Simulation summary

| compound | space group | case | theory | result |
|---|---|---|---|---|
| AuNaO4Sr2 | #123 | temperature: 300 | r2SCAN | maximum directional lattice thermal conductivity at 300 K from the Boltzmann transport equation with r2SCAN 4.73 W/m-K; minimum over directions of the lattice thermal conductivity κl at 300 K from r2SCAN Boltzmann transport 3.99 W/m-K; κL anisotropy (max/min) at 300 K from the r²SCAN phonon BTE 1.18; isotropic average of the lattice thermal conductivity tensor at 300 K without isotopic disorder (phonon Boltzmann equation, r2SCAN meta-GGA) 4.25 W/m-K; mode-averaged phonon linewidth normalized by frequency at 300 K with the r2SCAN meta-GGA 3.6 %; thermal-conductivity-weighted median phonon mean free path at 300 K from r2SCAN BTE calculations 10.9 nm |
| ZnF2 | Pbcn | temperature: 300 | r2SCAN | maximum directional lattice thermal conductivity at 300 K from the Boltzmann transport equation with r2SCAN 5.74 W/m-K; minimum over directions of the lattice thermal conductivity κl at 300 K from r2SCAN Boltzmann transport 4.96 W/m-K; κL anisotropy (max/min) at 300 K from the r²SCAN phonon BTE 1.16; isotropic average of the lattice thermal conductivity tensor at 300 K without isotopic disorder (phonon Boltzmann equation, r2SCAN meta-GGA) 5.27 W/m-K; mean fractional phonon linewidth at T = 300 K from r²SCAN Boltzmann transport calculations 3.2 %; coherence fraction κC/(κP + κC) at 300 K from r2SCAN BTE calculations 11 % |
| GaWN3 | Cc | temperature: 300, grain: 50 | r2SCAN | maximum directional lattice thermal conductivity at 300 K from the Boltzmann transport equation with r2SCAN 13.46 W/m-K; minimum over directions of the lattice thermal conductivity κl at 300 K from r2SCAN Boltzmann transport 9.86 W/m-K; κL anisotropy (max/min) at 300 K from the r²SCAN phonon BTE 1.36; isotropic average of the lattice thermal conductivity tensor at 300 K without isotopic disorder (phonon Boltzmann equation, r2SCAN meta-GGA) 11.58 W/m-K; mean fractional phonon linewidth at T = 300 K from r²SCAN Boltzmann transport calculations 1.0 %; coherence fraction κC/(κP + κC) at 300 K from r2SCAN BTE calculations 1 % |
| AgKMgTe2 | #119 | - | r²SCAN+rVV10 | maximum directional lattice thermal conductivity at 300 K from the Boltzmann transport equation with r2SCAN 0.85 W/m-K |
| CaO3Zr | #161 | temperature: 300 | r2SCAN | maximum directional lattice thermal conductivity at 300 K from the Boltzmann transport equation with r2SCAN 8.85 W/m-K; minimum over directions of the lattice thermal conductivity κl at 300 K from r2SCAN Boltzmann transport 8.46 W/m-K; κL anisotropy (max/min) at 300 K from the r²SCAN phonon BTE 1.05; isotropic average of the lattice thermal conductivity tensor at 300 K without isotopic disorder (phonon Boltzmann equation, r2SCAN meta-GGA) 8.80 W/m-K; mean fractional phonon linewidth at T = 300 K from r²SCAN Boltzmann transport calculations 1.9 %; coherence fraction κC/(κP + κC) at 300 K from r2SCAN BTE calculations 5 % |
| Ag3P2Rb3 | #166 | temperature: 300 | r2SCAN | maximum directional lattice thermal conductivity at 300 K from the Boltzmann transport equation with r2SCAN 0.76 W/m-K; isotropic average of the lattice thermal conductivity tensor at 300 K without isotopic disorder (phonon Boltzmann equation, r2SCAN meta-GGA) 0.75 W/m-K; mode-averaged phonon linewidth normalized by frequency at 300 K with the r2SCAN meta-GGA 3.6 %; proportion of the phonon thermal conductivity due to interband tunnelling at 300 K in r2SCAN 14 %; 4ph scattering rate Γ_4ph normalised by the total rate for heat-carrying modes at 300 K (BTE with r2SCAN force constants) 22 %; thermal-conductivity-weighted median phonon mean free path at 300 K from r2SCAN BTE calculations 8.5 nm |
| Na2UO4 | Pbam | temperature: 300 | r2SCAN | maximum directional lattice thermal conductivity at 300 K from the Boltzmann transport equation with r2SCAN 7.82 W/m-K; r2SCAN phonon thermal conductivity κph in the direction of poorest heat conduction at 300 K 2.22 W/m-K; r2SCAN anisotropy ratio (max/min) of the lattice thermal conductivity κL at 300 K 3.5; isotropic average of the lattice thermal conductivity tensor at 300 K without isotopic disorder (phonon Boltzmann equation, r2SCAN meta-GGA) 4.10 W/m-K; mode-averaged phonon linewidth normalized by frequency at 300 K with the r2SCAN meta-GGA 3.6 %; coherence fraction κC/(κP + κC) at 300 K from r2SCAN BTE calculations 7 % |
| BCsO4Zr | #189 | temperature: 300 | r2SCAN | maximum directional lattice thermal conductivity at 300 K from the Boltzmann transport equation with r2SCAN 6.70 W/m-K; isotropic average of the lattice thermal conductivity tensor at 300 K without isotopic disorder (phonon Boltzmann equation, r2SCAN meta-GGA) 4.21 W/m-K; 4ph scattering rate Γ_4ph normalised by the total rate for heat-carrying modes at 300 K (BTE with r2SCAN force constants) 11 %; thermal-conductivity-weighted median phonon mean free path at 300 K from r2SCAN BTE calculations 6.9 nm |